Simulation summary

Formula & Functional & Interfacial energy σ [J/m2] \\
\hline
V$_3$Pd contact to zinc oxide (000$\bar{1}$) & DFT (r2SCAN) & -1.16 \\
yttrium monosilicide contact to silicon(110), with Zn segregation & DFT (r2SCAN) & 0.90 \\
NbPtSi on AlGaN2(000-1) & DFT (r2SCAN) & 2.38 \\
Ti3AlC2 on diamond(110) & DFT (r2SCAN) & 0.26 \\
magnesium contact to Ga$_2$AsP(110) & DFT (r2SCAN) & -0.07 \\
YIr$_2$ contact to α-Ga$_2$O$_3$(0001) & DFT (r2SCAN) & -1.48 \\
CoSi on diamond(110) & DFT (r2SCAN) & 4.51 \\
YGe contact to H-terminated diamond(001) & DFT (r2SCAN) & 1.07 \\